hybrid DFT (HSE06) run on Si on C's site near the interface of SiO2 on the polar faces of 4H-SiC, 6.4 Å into the 4H-SiC from interface 1, the Si face, (0001), of 4H-SiC against SiO2, at a site bonded to 4 Si (remark: one site in one model) finished: total spin magnetisation in charge state 0 = 0.00 μB, shortest bond length of the Si atom, to Si, charge state 0 = 2.151 Å, Q(Si) from IAO analysis, charge state 0 = -0.25 e
hybrid DFT (HSE06) run on near-interface oxygen vacancy in a-SiO2/a-InGaZnO4, 1.3 Å into the amorphous InGaZnO4 from interface 1, at a site bonded to 1 Ga + 2 In (remark: one site in one model) finished: total spin magnetisation in charge state 0 = 0.00 μB, shortest distance between neighboring atoms across the vacancy, Ga-In, charge state 0 = 2.59 Å